{"formula": "(100) orthorhombic Ir₂Si₂TaZr surface", "sg": "Pmn2₁", "case": "3.9 Å thick", "xc": "PBEsol", "density of states within about 0.2 eV of the Fermi level [states/eV per atom]": 0.684}
{"formula": "HfS3", "sg": "P21/m", "xc": "PET-OMAD-S+D3(BJ) (machine-learned potential)", "volume [Å³/atom]": 18.8}
{"formula": "GaAlO3", "sg": "R-3", "case": "(0001) surface, 17.9 Å film", "xc": "r2SCAN", "remark": "doubtful: it includes the strain energy of another functional's geometry", "surface energy [J/m2]": 1.19}
{"formula": "(110) B2 AlNi surface", "case": "6.1 Å thick", "xc": "PBE", "surface energy [J/m2]": 1.57}
{"formula": "rhombohedral InTe", "sg": "R3m", "case": "2D form, 2-layer", "xc": "PBE+D3(BJ)", "cleavage energy [J/m2]": 0.32}
{"formula": "hexagonal HfRhSi", "sg": "P6̄2m", "xc": "PBEsol", "density of states within about 0.4 eV of the Fermi level [states/eV per atom]": 0.543}
{"formula": "Zn2PBr", "sg": "P2", "xc": "PBEsol", "calculated band gap [eV]": 0.39}
{"formula": "(112̄0) trigonal SeSn₃Te₂ surface", "sg": "P3̄m1", "case": "8.9 Å thick", "xc": "r2SCAN", "remark": "doubtful: it includes the strain energy of another functional's geometry", "surface energy [J/m2]": 0.22}
{"formula": "Au", "case": "(001)-cut slab, thickness ~12 Å, Ta replacing the outermost Au atoms", "xc": "PBE", "work function [eV]": 4.86}
{"formula": "AlN", "sg": "P-6m2", "case": "sheet, 3 layers", "expt.": "AlN (wurtzite, P63mc): electron affinity = 1.9 eV (298 K)", "xc": "LDA", "electron affinity [eV]": 2.95}
{"formula": "(101̄0) C14 Be₂Fe surface", "case": "7.2 Å thick", "xc": "PBEsol", "work function [eV]": 4.88}
{"formula": "In₆S₂SeTe₃", "case": "2D form", "xc": "HSE06@PBE", "remark": "doubtful", "ionization potential [eV]": 6.03}
{"formula": "InSSbSeTe", "case": "2D form", "xc": "PBE+D3", "remark": "doubtful: it includes the strain energy of another functional's geometry", "energy of mixing from InSbSe2Te and InSbS2Te as such sheets [meV/atom]": 3.667}
{"formula": "tetragonal GeHfN₈Si₄", "sg": "I4̄", "xc": "GFN1-xTB (tight binding)", "remark": "doubtful", "hole mass (harmonic mean over directions) [m_e]": 6.498}
{"formula": "(100) tetragonal FeLaSi surface", "sg": "P4/nmm", "case": "6.1 Å thick", "xc": "vdW-DF-C09", "magnetic moment [μB/atom]": 0.32}
{"formula": "(010) orthorhombic NiPdSi surface", "sg": "Amm2", "case": "22.5 Å thick", "xc": "PBEsol", "surface energy [J/m2]": 1.79}